HSE06 gives MgCdTe2 in P-4m2 a static dielectric constant of 8.7. r²SCAN predicts that In3Te2 in R-3m has a bulk modulus of 24 GPa. r2SCAN+rVV10 predicts that C in Immm has a free path beyond which half of the heat is carried at 300 K by the Boltzmann equation in r2SCAN of 558.8 nm, a mean lattice thermal conductivity with one isotope of each element at 300 K by the Boltzmann equation in r2SCAN of 89.10 W/(m K) and a share of the heat-carrying phonons' scattering that is by four-phonon collisions at 300 K by the Boltzmann equation in r2SCAN of 0.8 %. Boltzmann equation in the hybrid HSE06+D3 gives AlGeTe in R-3m a ratio of the best direction's lattice thermal conductivity to the worst's at 300 K by the Boltzmann equation in HSE06 of 7.33, a share of the lattice thermal conductivity that is tunnelling between modes at 300 K by the Boltzmann equation in HSE06 of 0.28 %, a mean width of the phonons, as a share of their frequency, at 300 K by the Boltzmann equation in HSE06 of 0.38 %, a lattice thermal conductivity in its worst direction at 300 K by the Boltzmann equation in HSE06 of 3.44 W/(m K) and a mean lattice thermal conductivity in HSE06 at 300 K of 17.96 W/(m K). r²SCAN predicts that Sn12Pt4Rb in Im-3 has a formation energy of -0.34 eV/atom. r²SCAN gives CoPdSn4 in P4/mmm a volume of 20.9 Å³/atom. r²SCAN predicts that BiAu3Sr2 in Pmmn has a volume of 27.6 Å³/atom. r²SCAN predicts that AlAu4Cu5 in P-1 has a root-mean-square Fermi velocity of 10.25 10⁵ m/s, a plasma frequency along a of 7.78 eV, a plasma frequency along b of 6.96 eV and a plasma frequency along c of 7.17 eV. r²SCAN gives Ag2Al2Te3S in C2 a formation energy of -0.53 eV/atom. r²SCAN predicts that Ag2GeO3 in P212121 has a formation energy of -0.97 eV/atom. r²SCAN predicts that the (021) surface of ErFe2Co2B in Cmm2 has a surface energy of 2.24 J/m2. HSE06 predicts that Ta2CoZn2O8 in C2/c has a calculated band gap of 4.29 eV. r2SCANh gives ordered Sr0.5Ca0.5O2 in C2 a calculated band gap of 4.71 eV. r2SCAN+rVV10 gives CdInSbTe in Pmn21 (temperature: 300) a lattice thermal conductivity in its best direction at 300 K by the Boltzmann equation in r2SCAN of 5.31 W/(m K), a mean lattice thermal conductivity with one isotope of each element at 300 K by the Boltzmann equation in r2SCAN of 4.81 W/(m K), a share of the heat-carrying phonons' scattering that is by four-phonon collisions at 300 K by the Boltzmann equation in r2SCAN of 22.7 %, a free path beyond which half of the heat is carried at 300 K by the Boltzmann equation in r2SCAN of 163.9 nm, a lattice thermal conductivity along a at 300 K by the Boltzmann equation in r2SCAN of 5.31 W/(m K) and a lattice thermal conductivity along b at 300 K by the Boltzmann equation in r2SCAN of 4.19 W/(m K). r2SCAN+rVV10 predicts that Ga5Sb3S3 in Pmm2 has a bulk modulus of 41 GPa. r2SCAN+U gives V3TiO9 in Cc (remark: the magnetic order is undecided) a largest atomic moment of 0.57 μB, a magnetisation of 0.06 T and a lead of parallel spins over the best other order of 1 meV per magnetic atom. Boltzmann equation in r2SCAN predicts that AlCuSeS in Cc has a share of the lattice thermal conductivity that is tunnelling between modes at 300 K by the Boltzmann equation in r2SCAN of 1.71 %, a ratio of the best direction's lattice thermal conductivity to the worst's at 300 K by the Boltzmann equation in r2SCAN of 1.19, a lattice thermal conductivity in its worst direction at 300 K by the Boltzmann equation in r2SCAN of 5.45 W/(m K), a mean width of the phonons, as a share of their frequency, at 300 K by the Boltzmann equation in r2SCAN of 2.34 % and a mean lattice thermal conductivity in r2SCAN at 300 K of 5.97 W/(m K). r²SCAN gives a (103)-oriented surface of Ni2TbSi2 in I4/mmm (ISPIN = 1) a surface energy of 1.59 J/m2. r2SCAN+rVV10 predicts that Nb5Li2C3 in R-3m has a formation energy of -0.27 eV/atom. HSE06 predicts that CoSeCl in C2/m has a calculated least direct gap of 2.43 eV. AMSET without the carriers' screening of phonons (r2SCAN's bands fitted to HSE06's, with spin-orbit coupling) predicts that InCdPS in R3m has a mobility of holes at 600 K by AMSET of 23 cm²/(V s), a peak power factor with holes at 600 K by AMSET of 13.6 μW/(cm K²), a Seebeck coefficient with 10¹⁹ holes per cm³ at 600 K by AMSET of 386 μV/K, a peak figure of merit with holes at 600 K for an assumed lattice of 0.49, a mobility of holes at 600 K by AMSET along the second-best axis of 32 cm²/(V s) and a rate at which polar phonons scatter holes in the pure crystal at 600 K of 115.2 per ps. r²SCAN predicts that Mn2CaGe2 in I4/mmm has a shear modulus of 48 GPa and a Young's modulus of 116 GPa. r²SCAN predicts that Ga5Ta2 in P4/mbm has a density of 9.96 g/cm³, an energy above competing phases of 11 meV/atom, a cohesive energy of 4.53 eV/atom and a states at Fermi level of 0.33 per eV per atom. Boltzmann equation in r2SCAN predicts that CdCa3O4 in Cmmm has a share of the lattice thermal conductivity that is tunnelling between modes at 300 K by the Boltzmann equation in r2SCAN of 4.00 %, a ratio of the best direction's lattice thermal conductivity to the worst's at 300 K by the Boltzmann equation in r2SCAN of 1.30, a lattice thermal conductivity in its worst direction at 300 K by the Boltzmann equation in r2SCAN of 8.80 W/(m K), a mean width of the phonons, as a share of their frequency, at 300 K by the Boltzmann equation in r2SCAN of 2.00 %, a mean lattice thermal conductivity at 300 K by the Boltzmann equation in r2SCAN of 9.98 W/(m K) and a mean lattice thermal conductivity in r2SCAN at 300 K in grains of 20 nm of 4.2 W/(m K). rev-vdW-DF2 predicts that MnP-type PtGe in Pnma has a density of 13.37 g/cm³, an energy above competing phases of -39 meV/atom and a states at Fermi level of 0.26 per eV per atom. r²SCAN gives a (20-1)-oriented surface of TiMnLiO4 in C2/c a surface energy of 0.92 J/m2. HSE06 predicts that Mg2Si2AsP3 in C2 has a calculated band gap of 1.92 eV. AMSET (on r2SCAN's bands) gives Al2Sr3P4 in C2/c (wavelength: 355, thickness: 2000, diameter: 50, bias: 3, gap: HSE06, bands: semilocal) a mobility of electrons in the photodiode of 25.8 cm²/(V s) and a mobility of holes in the photodiode of 42.3 cm²/(V s). r²SCAN predicts that TaZr3C4 in R-3m has a bulk modulus of 256 GPa. HSE06 gives ScGeTe4 in P-1 a calculated least direct gap of 0.48 eV. r²SCAN gives a (001)-oriented surface of HfDy2S5 in Pnma (remark: 4f levels left out) an ionization energy of 6.43 eV. Eliashberg theory (on r2SCAN's linear response, with PBEsol's spin-orbit correction) predicts that CdI2-type RhTe2 has a coherence length without defects in r2SCAN, with any correction for spin-orbit coupling of 160 nm, a product of λ and the phonons' mean square energy in r2SCAN, with any correction for spin-orbit coupling of 123 meV² and a logarithmic mean energy of the phonons that couple in r2SCAN, with any correction for spin-orbit coupling of 8.9 meV.